Computed values

an O-vacancy–2H complex near the interface of a SiO2 overlayer on the polar GaN faces (SiO2/GaN interface #1 (Ga-polar, (0001)), 2.5 Å on the amorphous SiO2 side) was studied in r²SCAN (remark: one site in one model; shallow levels aren't counted; the passivant doesn't stay bonded at the defect; the defect moves or rebonds away from this site), where its equilibrium trap charge state with the Fermi level at Ev of GaN equals 4 e and its equilibrium charge state with EF at the conduction band edge of GaN equals 0.00 e.